Calculated properties

Hf4IrRh3As4 [No. 215] by GGA-PBEsol (remark: doubtful: the gap is so narrow that the bands may be inverted) → harmonic mean of the directional hole effective masses 0.197 m_0
MnPdO4 [No. 12], atomically thin sheet, 1L by rVV10 (remark: not the ground state) → ionization energy 7.9 eV
Co3NiSi8 [No. 123], Al at the Co position (Al_Co) (site 1 of 2), on 1 of 12 sublattice sites by LDA → D(E) averaged from about 0.4 eV below to about 0.4 eV above EF 0.236 states/eV per atom
As2Se3 [P-3m1], sheet, 1 layer by LDA → ionization energy 5.5 eV
Pd5Si [No. 63], neutral vacancy on the Pd sublattice (V_Pd) (next to 11 Pd and 1 Si), 36-atom simulation cell, Si-rich chemical potentials by r²SCAN+D3(BJ) → defect formation enthalpy ΔHf 0.6 eV
CrMn3Te8 [No. 166] by rVV10 → D(E) averaged from about 0.4 eV below to about 0.4 eV above EF 0.502 states/eV per atom, spin polarisation near the Fermi level 16.16 %, G_VRH 12.40 GPa, polycrystalline Young's modulus (Hill) 32.93 GPa, elastic modulus C11 63.43 GPa, elastic modulus C12 19.20 GPa
Ag3NbSe2Te2 [No. 35], Cd at the Ag position (Cd_Ag) (site 2 of 2), on 1 of 12 sublattice sites by r²SCAN → substitution energy 0.3 eV
Sc2BiTe [No. 12] by HISS+SOC → average volume per atom 26 Å^3/atom